compound & symmetry & system & method & remark & result \\
\hline
β-Ga2O3 & C2/m & Nb on Ga's site, octahedral Ga site, charge +1, 1 unpaired electron & HSE06 (partly with r2SCAN force constants) + T-matrix & not checked against measurements; the defect's scattering is probably a little low; a charged defect's resonance can depend on the cell's size; leaves out scattering by the defect's spin or reorientation & lowest resonance frequency in phonon scattering from the phase shifts, including broad resonances 3.2 THz \\
Ta_W in a-Ni55W45 & - & mean over sites & RPBE on r2SCAN geometries & the same calculation in r2SCAN missed its lab check; a learned potential made the glass; only 1 site gave a value; sites were chosen for an easy hop of the host's atom & vacancy-assisted diffusion activation energy measured from the W self-diffusion value (difference of migration barriers, less the binding to the vacancy) -0.38 eV \\